Simulation summary

Q: What does GGA-PBEsol give for Mg4S3Te (P-4m2)?
A: The strong-absorption edge at α = 10 × 10⁴ cm⁻¹ is 3.903 eV, the reflectivity at 589 nm is 17.25 %, the n(589 nm) is 2.421, the imaginary refractive index (589 nm) is 0.025, the n(193 nm) is 2.187 and the imaginary refractive index (193 nm) is 1.923.

Q: What does GGA-PBEsol give for Sn2Ge3STe4 (Cm)?
A: The strong-absorption edge at α = 10 × 10⁴ cm⁻¹ is 0.765 eV, the reflectivity at 589 nm is 69.14 %, the n(589 nm) is 3.646, the imaginary refractive index (589 nm) is 5.066, the n(193 nm) is 1.193 and the imaginary refractive index (193 nm) is 2.046.

Task: estimate the TASK result for ZrO2 (Pnma).
Answer: strong-absorption edge at α = 10 × 10⁴ cm⁻¹ 5.955 eV, reflectivity at 589 nm 10.32 %, n(589 nm) 1.946, imaginary refractive index (589 nm) 0.000, n(193 nm) 2.803 and imaginary refractive index (193 nm) 0.820
Experimentally, ZrO2 (phase not stated) has a refractive index of 2.2 (at 633 nm).

Task: estimate the HSE result for Mg4CdHg5S2Se8 (Pm).
Answer: strong-absorption edge at α = 10 × 10⁴ cm⁻¹ 2.331 eV, reflectivity at 589 nm 22.41 %, n(589 nm) 2.728, imaginary refractive index (589 nm) 0.405, n(193 nm) 2.488 and imaginary refractive index (193 nm) 1.454

Q: What does r2SCAN+rVV10 give for CuCoC8N12 (Cmmm) (remark: not the ground state)?
A: The strong-absorption edge at α = 10 × 10⁴ cm⁻¹ is 3.918 eV, the reflectivity at 589 nm is 10.77 %, the n(589 nm) is 1.977, the imaginary refractive index (589 nm) is 0.002, the n(193 nm) is 1.793 and the imaginary refractive index (193 nm) is 1.459.

Task: estimate the HSE result for BeMg3Ge4P8 (C2).
Answer: strong-absorption edge at α = 10 × 10⁴ cm⁻¹ 2.964 eV, reflectivity at 589 nm 26.64 %, n(589 nm) 3.134, imaginary refractive index (589 nm) 0.010, n(193 nm) 2.212 and imaginary refractive index (193 nm) 2.561

Q: What does r2SCAN+rVV10 give for MoCa2O5 (I4mm)?
A: The strong-absorption edge at α = 10 × 10⁴ cm⁻¹ is 3.843 eV, the reflectivity at 589 nm is 12.26 %, the n(589 nm) is 2.077, the imaginary refractive index (589 nm) is 0.000, the n(193 nm) is 2.004 and the imaginary refractive index (193 nm) is 0.664.

Task: estimate the r²SCAN result for CuAgCs2Br6 (I4/mmm).
Answer: strong-absorption edge at α = 10 × 10⁴ cm⁻¹ 0.242 eV, reflectivity at 589 nm 15.79 %, n(589 nm) 1.232, imaginary refractive index (589 nm) 0.933, n(193 nm) 2.123 and imaginary refractive index (193 nm) 0.555

Task: estimate the HSE result for Mg3SnSSe3 (Cm).
Answer: strong-absorption edge at α = 10 × 10⁴ cm⁻¹ 2.707 eV, reflectivity at 589 nm 27.29 %, n(589 nm) 3.188, imaginary refractive index (589 nm) 0.000, n(193 nm) 1.821 and imaginary refractive index (193 nm) 1.995

Task: estimate the LDA result for IrP2 (P21/c).
Answer: strong-absorption edge at α = 10 × 10⁴ cm⁻¹ 1.846 eV, reflectivity at 589 nm 44.13 %, n(589 nm) 4.827, imaginary refractive index (589 nm) 0.779, n(193 nm) 2.128 and imaginary refractive index (193 nm) 2.668

Task: estimate the LAK result for Pb4Ca2Te3Se3 (Pmmm).
Answer: strong-absorption edge at α = 10 × 10⁴ cm⁻¹ 2.175 eV, reflectivity at 589 nm 41.12 %, n(589 nm) 4.552, imaginary refractive index (589 nm) 0.319, n(193 nm) 0.835 and imaginary refractive index (193 nm) 1.750

Task: estimate the sX-LDA result for BeHg3S4 (P-43m).
Answer: strong-absorption edge at α = 10 × 10⁴ cm⁻¹ 2.527 eV, reflectivity at 589 nm 24.95 %, n(589 nm) 2.958, imaginary refractive index (589 nm) 0.317, n(193 nm) 2.131 and imaginary refractive index (193 nm) 1.345

Task: estimate the GGA-PBEsol result for Ge2Mg2S3Te (Cm).
Answer: strong-absorption edge at α = 10 × 10⁴ cm⁻¹ 1.604 eV, reflectivity at 589 nm 51.63 %, n(589 nm) 4.854, imaginary refractive index (589 nm) 2.424, n(193 nm) 1.647 and imaginary refractive index (193 nm) 2.118

Q: What does Hartree-Fock give for TiCuCsSe3 (P21/m)?
A: The strong-absorption edge at α = 10 × 10⁴ cm⁻¹ is 7.080 eV, the reflectivity at 589 nm is 12.09 %, the n(589 nm) is 2.066, the imaginary refractive index (589 nm) is 0.000, the n(193 nm) is 2.515 and the imaginary refractive index (193 nm) is 0.000.

Q: What does GGA-PBEsol give for PbSrBaS4 (P21/m)?
A: The strong-absorption edge at α = 10 × 10⁴ cm⁻¹ is 2.303 eV, the reflectivity at 589 nm is 23.22 %, the n(589 nm) is 2.797, the imaginary refractive index (589 nm) is 0.390, the n(193 nm) is 1.948 and the imaginary refractive index (193 nm) is 1.829.

Task: estimate the GGA-PBEsol result for Cu2LaTlCl6 (R-3).
Answer: strong-absorption edge at α = 10 × 10⁴ cm⁻¹ 2.894 eV, reflectivity at 589 nm 13.26 %, n(589 nm) 2.145, imaginary refractive index (589 nm) 0.000, n(193 nm) 1.976 and imaginary refractive index (193 nm) 1.208